Computed values

| Compound | System | Method | Remark | Result |
|---|---|---|---|---|
| GeHF2-SiH3 cluster model of SiGe in the second intermediate state of germanium–silicon bond scission by OH⁻ in water | 3 further explicit waters, etchant at 1 mol/L, associative path; at this point: with the bond broken and a new group on the center | ωB97M-V/SMD//B3LYP-D4 | - | intrinsic atomic orbital (IAO) charge on the Ge center 1.61 e; IAO charge on the leaving Si -0.23 e; Wiberg bond index of the newly formed Ge–O bond 0.85 |
| amorphous SiO2 with 4.1 OH/nm² | reaction O-H* + SiMe3(OEt) → O-SiMe2(OEt)* + CH4 (first ligand exchange), surface supercell of 1.45 nm² | HSE06-D3(BJ)//r2SCAN+rVV10 | not checked against measurements; one patch of a glass that a learned potential made | E_ads of the unreacted molecule (negative = bound) -1.16 eV; energy of reaction between isolated reactants and isolated products -1.68 eV; best-site reaction energy including product desorption, from separated reactants to separated products (best of the sites found) -2.20 eV; reaction energy from separated reactants to adsorbed products, before desorption -1.82 eV; energy cost of desorbing the gaseous product from the surface 0.14 eV |